Relaxed structures from a DFT study of Ga on Si's site at the C core of the 30° Shockley partial in SiC (F-43m)

They can include metastable forms and reference structures, such as a clean host or a free molecule. Learned potentials proposed many of the starting structures, and made any amorphous part.

The defect in the dipole's cell (C288GaSi287, charge +1), relaxed in r2SCAN:
576
Lattice="16.4965 -15.1155 0.7512 15.6266 15.1155 -0.6638 0 0 12.3218" pbc="T T T"
C 9.608 7.231 -0.271
Si 20.337 5.347 -0.163
C 20.32 7.222 -0.172
Si 11.403 7.854 -0.189
Si 22.09 7.856 -0.229
C 11.421 9.753 -0.171
C 16.852 2.197 -0.051
Si 13.273 2.828 -0.09
Si 18.613 2.831 -0.073
C 13.223 4.712 -0.141
C 18.571 4.713 -0.121
Si 15.003 5.337 -0.12
C 14.985 7.223 -0.132
Si 16.764 7.847 -0.128
C 16.766 9.731 -0.105
Si 13.218 10.371 -0.11
Si 18.543 10.351 -0.125
C 18.561 12.229 -0.074
Si 11.673 0.307 0.035
Si 16.934 0.312 0.035
C 13.264 12.264 -0.042
Si 15.066 12.897 -0.02
C 9.98 -0.357 0.093
Si 9.987 -2.25 0.216
Si 20.627 -2.191 0.187
C 22.518 -5.332 0.322
C 8.274 -3.005 0.335
C 24.319 -2.761 0.34
C 6.461 -5.397 0.45
Si 8.251 -4.825 0.358
Si 24.313 -4.687 0.392
Si 4.7 -2.267 0.522
Si 26.147 -2.176 0.649
C 4.732 -0.409 0.574
C 31.677 -0.322 0.842
Si 3.071 0.311 0.761
C 26.295 -0.282 0.94
Si 29.926 0.321 0.892
C 3.256 2.201 0.926
Si 5.08 2.824 0.995
C 7.437 -0.558 1.085
Si 26.524 2.902 1.137
C 5.101 4.722 1.062
C 26.545 4.768 1.167
Si 6.908 5.324 1.195
Si 8.709 7.874 1.244
C 8.783 2.16 1.321
C 24.751 2.348 1.259
C 10.527 4.708 1.331
Si 22.992 5.39 1.29
C 22.983 7.253 1.294
Si 10.568 2.817 1.385
Si 21.265 2.849 1.411
C 15.903 4.71 1.429
C 21.235 4.728 1.369
Si 12.315 5.337 1.382
Si 17.675 5.339 1.42
C 12.304 7.229 1.365
C 17.656 7.221 1.409
Si 19.43 7.847 1.38
Si 14.092 7.852 1.405
C 14.103 9.743 1.43
C 19.426 9.725 1.399
Si 15.89 10.367 1.446
C 23.088 -0.309 1.506
Si 9.005 0.293 1.548
C 14.18 2.196 1.475
C 19.514 2.205 1.472
Si 15.95 2.826 1.477
C 15.93 12.258 1.507
Si 17.72 12.888 1.496
C 12.523 -0.322 1.616
C 17.844 -0.318 1.59
Si 14.279 0.311 1.584
Si 19.595 0.321 1.562
Si 24.725 0.531 1.589
C 14.401 -12.901 1.69
Si 16.191 -12.271 1.674
C 16.232 -10.382 1.732
Si 18.022 -9.756 1.747
Si 16.219 -4.719 1.739
C 16.171 -2.833 1.689
Si 12.606 -2.207 1.701
Si 17.939 -2.203 1.688
Si 12.693 -9.733 1.778
C 12.69 -7.854 1.794
C 18.032 -7.864 1.767
Si 14.466 -7.229 1.765
Si 19.82 -7.238 1.804
C 14.445 -5.346 1.75
C 19.81 -5.345 1.784
Si 10.885 -4.732 1.81
Si 21.596 -4.714 1.833
C 10.85 -2.849 1.771
C 21.556 -2.822 1.769
Si 7.335 -2.318 1.813
Si 23.331 -2.163 1.794
C 23.417 -7.88 1.922
Si 9.135 -7.247 1.893
C 9.123 -5.38 1.903
C 25.219 -5.327 1.966
Si 5.569 -4.768 2.007
C 5.573 -2.893 2.035
Si 27.025 -4.726 2.11
C 27.064 -2.829 2.182
Ga 5.785 0.301 2.185
Si 28.884 -2.215 2.258
C 2.193 -0.331 2.283
Si 0.446 0.315 2.326
C 29.027 -0.32 2.409
Si 27.3 0.33 2.495
C 6.02 2.262 2.547
C 27.379 2.228 2.642
Si 25.662 5.39 2.73
Si 7.822 2.778 2.792
Si 23.888 2.952 2.829
C 7.829 4.691 2.772
C 23.878 4.8 2.816
Si 9.613 5.334 2.844
C 9.613 7.239 2.81
C 22.165 2.225 2.949
C 13.219 4.708 2.94
Si 20.34 5.35 2.917
C 14.985 7.223 2.949
C 20.323 7.228 2.909
Si 11.405 7.859 2.892
Si 22.093 7.866 2.851
C 11.421 9.756 2.911
C 11.48 2.187 2.968
C 16.856 2.198 3.03
Si 13.264 2.821 2.993
Si 18.616 2.832 3.006
C 18.574 4.714 2.96
Si 15.001 5.336 2.961
Si 16.766 7.85 2.953
C 16.772 9.737 2.976
Si 13.217 10.372 2.973
Si 18.552 10.362 2.958
C 18.589 12.249 3.01
C 13.258 12.266 3.042
C 15.192 -0.32 3.13
C 20.488 -0.31 3.13
Si 11.576 0.306 3.126
Si 16.944 0.313 3.115
Si 22.221 0.336 3.055
Si 15.058 12.897 3.063
C 17.064 -12.905 3.203
Si 18.866 -12.278 3.221
C 13.509 -2.838 3.241
Si 15.27 -2.205 3.216
C 9.77 -0.337 3.198
Si 13.533 -12.261 3.25
C 13.568 -10.374 3.302
C 18.909 -10.384 3.288
Si 20.706 -9.76 3.345
Si 15.35 -9.747 3.281
C 15.355 -7.86 3.301
Si 11.803 -7.232 3.346
Si 17.137 -7.234 3.303
C 11.784 -5.355 3.335
C 17.12 -5.346 3.288
Si 13.552 -4.721 3.29
Si 18.901 -4.72 3.307
C 18.854 -2.831 3.253
Si 9.933 -2.214 3.299
Si 20.627 -2.196 3.27
C 10.032 -7.865 3.406
C 20.722 -7.861 3.359
Si 22.517 -7.237 3.435
C 22.521 -5.326 3.401
Si 8.212 -4.732 3.443
C 8.166 -2.808 3.432
C 24.33 -2.747 3.415
C 6.453 -5.376 3.53
Si 24.317 -4.679 3.469
Si 4.747 -2.238 3.636
Si 26.178 -2.187 3.724
C 4.87 -0.374 3.814
Si 3.127 0.301 3.839
C 31.655 -0.322 3.929
C 26.419 -0.315 4.035
Si 29.912 0.321 3.98
Si 24.776 0.529 3.966
C 3.262 2.201 3.999
Si 5.08 2.832 4.069
C 5.103 4.728 4.147
Si 26.542 2.908 4.217
C 26.553 4.772 4.248
C 24.785 2.342 4.346
Si 6.909 5.328 4.272
Si 8.709 7.876 4.323
C 8.752 2.138 4.42
C 10.52 4.698 4.414
C 21.235 4.729 4.449
Si 22.992 5.392 4.374
C 12.302 7.225 4.445
C 22.983 7.255 4.374
Si 10.551 2.801 4.475
Si 21.265 2.851 4.489
C 15.903 4.71 4.509
Si 12.311 5.331 4.464
Si 17.675 5.339 4.499
C 17.656 7.221 4.489
Si 14.091 7.85 4.486
Si 19.429 7.848 4.461
C 14.103 9.741 4.51
C 19.425 9.725 4.483
Si 15.89 10.368 4.526
C 23.204 -0.271 4.618
Si 14.28 0.31 4.643
C 14.181 2.196 4.552
C 19.515 2.205 4.554
Si 15.95 2.826 4.556
C 15.929 12.258 4.584
Si 17.715 12.896 4.572
C 12.526 -0.326 4.66
C 17.843 -0.317 4.676
Si 19.593 0.322 4.651
C 14.396 -12.9 4.771
Si 16.185 -12.268 4.753
C 16.231 -10.379 4.813
Si 18.02 -9.751 4.827
C 18.033 -7.86 4.848
Si 14.468 -7.228 4.846
C 14.446 -5.345 4.833
Si 16.22 -4.718 4.821
C 10.849 -2.854 4.822
C 16.172 -2.833 4.771
C 21.575 -2.808 4.849
Si 12.605 -2.211 4.766
Si 17.94 -2.203 4.77
Si 8.915 0.27 4.814
Si 12.698 -9.73 4.858
C 12.693 -7.852 4.876
Si 19.822 -7.233 4.886
C 9.123 -5.38 4.945
C 19.815 -5.339 4.865
Si 10.886 -4.734 4.875
Si 21.603 -4.705 4.913
Si 23.362 -2.145 4.879
C 23.417 -7.877 5.002
Si 9.135 -7.246 4.952
C 25.219 -5.325 5.047
Si 5.57 -4.772 5.099
C 5.573 -2.909 5.15
Si 7.326 -2.292 5.091
Si 27.024 -4.729 5.194
C 27.061 -2.833 5.274
Si 28.88 -2.211 5.346
C 2.177 -0.324 5.342
Si 0.439 0.317 5.393
Si 5.695 0.289 5.389
C 29.011 -0.315 5.512
Si 27.271 0.343 5.58
C 5.952 2.179 5.621
C 7.328 -0.486 5.678
C 27.383 2.232 5.726
Si 25.66 5.393 5.807
Si 7.794 2.762 5.877
Si 23.895 2.914 5.891
C 7.807 4.676 5.853
C 23.885 4.776 5.893
Si 9.604 5.323 5.925
C 9.607 7.232 5.89
Si 22.091 7.857 5.932
C 11.499 2.188 6.046
C 22.165 2.231 6.027
C 13.223 4.712 6.021
C 18.572 4.713 6.04
Si 15.002 5.338 6.041
Si 20.338 5.348 5.996
C 14.986 7.224 6.029
C 20.321 7.224 5.989
Si 16.765 7.85 6.034
Si 11.403 7.853 5.972
C 11.421 9.75 5.992
Si 18.546 10.361 6.037
Si 22.262 0.357 6.116
C 16.853 2.197 6.11
Si 13.271 2.826 6.071
Si 18.614 2.832 6.086
C 16.769 9.736 6.057
Si 13.218 10.369 6.053
C 18.565 12.246 6.09
C 13.264 12.263 6.122
Si 15.064 12.897 6.144
C 15.174 -0.319 6.21
C 20.519 -0.304 6.202
Si 11.663 0.302 6.195
Si 16.935 0.312 6.196
C 17.06 -12.902 6.279
Si 13.536 -12.26 6.333
Si 18.862 -12.274 6.295
C 13.499 -2.834 6.32
C 18.861 -2.828 6.332
Si 15.263 -2.204 6.296
Si 20.635 -2.191 6.347
C 9.968 -0.361 6.262
C 13.57 -10.373 6.383
C 18.907 -10.381 6.365
Si 20.703 -9.759 6.426
Si 15.351 -9.746 6.363
C 15.357 -7.859 6.382
C 20.721 -7.861 6.442
Si 11.799 -7.228 6.425
Si 17.138 -7.233 6.384
C 11.776 -5.349 6.415
C 17.123 -5.344 6.369
Si 13.547 -4.718 6.37
Si 18.904 -4.717 6.387
Si 9.984 -2.25 6.378
C 10.024 -7.853 6.485
Si 22.515 -7.24 6.516
C 22.519 -5.329 6.483
Si 8.251 -4.815 6.518
C 8.27 -2.995 6.506
C 24.322 -2.758 6.501
C 6.463 -5.397 6.61
Si 24.314 -4.686 6.551
Si 4.702 -2.234 6.709
Si 26.152 -2.189 6.802
C 4.727 -0.34 6.844
Si 3.041 0.318 6.917
C 31.672 -0.321 7.013
C 26.312 -0.29 7.087
Si 29.927 0.321 7.056
C 3.234 2.211 7.084
Si 5.057 2.822 7.148
C 5.097 4.716 7.228
Si 26.542 2.905 7.291
C 26.548 4.768 7.326
C 7.366 -0.503 7.416
C 24.766 2.337 7.426
Si 6.903 5.32 7.355
Si 22.993 5.387 7.448
Si 8.707 7.87 7.404
C 8.785 2.146 7.479
Si 10.564 2.81 7.546
C 10.525 4.703 7.491
C 21.235 4.729 7.529
Si 12.313 5.334 7.544
C 12.303 7.227 7.526
C 22.985 7.249 7.454
Si 19.43 7.849 7.54
Si 24.757 0.527 7.612
C 14.18 2.196 7.635
C 19.515 2.205 7.632
Si 15.949 2.826 7.637
Si 21.264 2.852 7.568
C 15.903 4.711 7.59
Si 17.675 5.34 7.58
C 17.657 7.222 7.569
Si 14.091 7.851 7.566
C 14.104 9.742 7.592
C 19.429 9.728 7.558
Si 15.891 10.368 7.608
C 17.848 -0.317 7.75
C 23.132 -0.298 7.705
Si 8.999 0.269 7.72
Si 14.278 0.311 7.742
Si 19.6 0.323 7.723
C 15.93 12.259 7.67
Si 17.718 12.893 7.659
Si 16.189 -12.269 7.835
C 16.173 -2.832 7.849
Si 17.942 -2.202 7.848
C 12.525 -0.324 7.772
C 14.402 -12.9 7.853
C 16.232 -10.379 7.894
Si 18.02 -9.753 7.909
Si 12.696 -9.731 7.937
C 18.032 -7.862 7.93
Si 14.467 -7.229 7.925
C 14.446 -5.345 7.911
C 19.812 -5.342 7.947
Si 16.22 -4.718 7.899
C 10.854 -2.853 7.929
C 21.564 -2.817 7.932
Si 12.608 -2.209 7.86
C 12.691 -7.854 7.954
Si 19.82 -7.236 7.967
Si 10.887 -4.734 7.968
Si 21.598 -4.713 7.995
Si 7.356 -2.307 7.987
Si 23.345 -2.174 7.965
C 23.414 -7.883 8.084
Si 9.136 -7.249 8.051
C 9.126 -5.384 8.058
C 25.218 -5.33 8.128
Si 5.575 -4.768 8.165
C 5.589 -2.899 8.192
Si 27.024 -4.731 8.271
C 27.06 -2.831 8.343
Si 5.796 0.272 8.279
Si 28.881 -2.218 8.42
C 2.183 -0.328 8.449
Si 0.441 0.316 8.493
C 29.017 -0.321 8.574
Si 27.299 0.342 8.651
C 5.99 2.152 8.676
C 27.382 2.231 8.803
Si 7.817 2.745 8.943
C 7.813 4.665 8.931
Si 25.664 5.388 8.889
Si 23.878 2.945 8.987
C 23.881 4.79 8.976
Si 9.606 5.32 9.004
C 9.607 7.229 8.971
Si 22.094 7.862 9.009
C 11.484 2.185 9.127
C 22.159 2.229 9.11
C 13.219 4.708 9.101
C 18.573 4.714 9.119
Si 15.001 5.336 9.122
Si 20.339 5.35 9.076
C 14.986 7.224 9.11
C 20.323 7.227 9.068
Si 11.402 7.854 9.053
Si 16.767 7.85 9.114
C 16.776 9.739 9.137
C 11.418 9.753 9.072
Si 13.215 10.37 9.134
Si 18.557 10.363 9.117
Si 22.217 0.349 9.224
C 16.855 2.198 9.189
Si 13.265 2.82 9.153
Si 18.614 2.833 9.166
C 13.256 12.265 9.204
C 18.599 12.254 9.167
Si 15.057 12.896 9.224
C 15.191 -0.32 9.288
C 20.494 -0.309 9.291
Si 11.587 0.303 9.286
Si 16.943 0.313 9.274
C 17.059 -12.904 9.366
Si 13.539 -12.259 9.412
Si 18.858 -12.276 9.382
Si 15.351 -9.746 9.444
C 13.51 -2.839 9.401
C 18.855 -2.83 9.414
Si 15.27 -2.205 9.376
Si 20.629 -2.196 9.433
C 9.799 -0.346 9.357
C 13.568 -10.373 9.464
C 18.906 -10.384 9.451
Si 20.703 -9.765 9.508
C 15.355 -7.859 9.463
C 20.72 -7.865 9.522
Si 11.803 -7.233 9.506
Si 17.137 -7.233 9.466
C 11.785 -5.357 9.495
C 17.12 -5.345 9.45
Si 13.552 -4.721 9.451
Si 18.901 -4.718 9.469
Si 9.945 -2.222 9.46
C 10.032 -7.868 9.565
Si 22.515 -7.242 9.597
C 22.519 -5.33 9.564
Si 8.219 -4.745 9.6
Si 24.314 -4.689 9.633
C 8.184 -2.833 9.589
C 24.325 -2.757 9.58
C 6.458 -5.385 9.686
Si 4.768 -2.249 9.776
Si 26.165 -2.2 9.88
C 4.95 -0.355 9.867
Si 3.153 0.299 9.972
C 31.652 -0.323 10.095
Si 29.907 0.322 10.145
C 26.372 -0.31 10.165
C 3.264 2.194 10.156
Si 5.078 2.804 10.221
Si 24.751 0.528 10.263
C 5.106 4.706 10.3
Si 26.545 2.909 10.377
C 26.549 4.77 10.409
Si 6.907 5.317 10.432
C 24.777 2.333 10.503
Si 22.99 5.39 10.535
C 22.983 7.252 10.533
Si 8.707 7.87 10.485
C 8.755 2.128 10.576
Si 10.553 2.798 10.632
C 10.518 4.695 10.574
C 21.233 4.73 10.609
Si 12.31 5.33 10.624
C 12.301 7.224 10.606
C 17.655 7.219 10.649
Si 14.09 7.849 10.646
Si 19.429 7.845 10.62
C 19.426 9.721 10.642
C 14.183 2.196 10.713
C 19.51 2.205 10.712
Si 15.951 2.826 10.716
Si 21.258 2.853 10.655
C 15.903 4.71 10.67
Si 17.675 5.338 10.66
C 14.103 9.741 10.67
Si 15.891 10.366 10.686
C 15.932 12.257 10.743
Si 17.723 12.889 10.728
C 12.534 -0.326 10.822
C 17.837 -0.318 10.833
C 23.188 -0.277 10.786
Si 14.284 0.31 10.805
Si 19.585 0.322 10.811
C 14.395 -12.9 10.935
Si 16.186 -12.269 10.918
C 16.17 -2.833 10.932
Si 12.609 -2.211 10.929
Si 17.937 -2.203 10.931
C 16.23 -10.38 10.976
Si 18.019 -9.753 10.99
Si 12.696 -9.73 11.021
C 12.691 -7.853 11.038
C 18.032 -7.861 11.01
Si 14.466 -7.229 11.008
Si 19.82 -7.235 11.047
C 14.445 -5.345 10.994
C 19.813 -5.34 11.026
Si 10.888 -4.737 11.037
Si 16.218 -4.719 10.982
C 10.855 -2.857 10.986
C 21.571 -2.81 11.012
Si 23.358 -2.159 11.05
Si 8.942 0.26 10.951
Si 9.136 -7.252 11.114
C 9.126 -5.388 11.106
Si 21.601 -4.709 11.076
C 23.415 -7.886 11.162
C 25.217 -5.33 11.209
Si 7.339 -2.321 11.223
Si 5.573 -4.783 11.252
C 5.581 -2.925 11.293
Si 27.021 -4.728 11.355
C 27.054 -2.826 11.433
Si 28.874 -2.212 11.506
C 2.207 -0.33 11.489
Si 5.736 0.272 11.509
Si 0.453 0.316 11.551
C 28.989 -0.314 11.666
C 7.367 -0.515 11.782
Si 27.246 0.351 11.762
C 5.965 2.164 11.777
C 27.374 2.235 11.889
Si 7.799 2.759 12.033
C 7.809 4.673 12.012
Si 25.657 5.391 11.972
Si 23.882 2.915 12.068
C 23.88 4.778 12.051
Si 9.605 5.323 12.085
C 11.501 2.19 12.207
C 22.155 2.226 12.185
Si 22.239 0.348 12.293
C 17.068 -12.906 12.441
C 15.174 -0.319 12.373
C 20.497 -0.305 12.355
Si 13.532 -12.26 12.496
Si 18.872 -12.282 12.458
C 13.567 -10.374 12.545
C 18.91 -10.388 12.526
Si 15.35 -9.747 12.525
C 15.355 -7.86 12.544
Si 17.137 -7.234 12.546
C 17.121 -5.346 12.53
Si 13.546 -4.718 12.533
Si 18.901 -4.719 12.548
C 13.499 -2.834 12.484
C 18.855 -2.83 12.492
Si 15.263 -2.204 12.458
Si 20.706 -9.766 12.583
C 10.023 -7.854 12.648
C 20.721 -7.867 12.598
Si 11.798 -7.229 12.589
C 11.775 -5.349 12.578
Si 22.515 -7.242 12.675
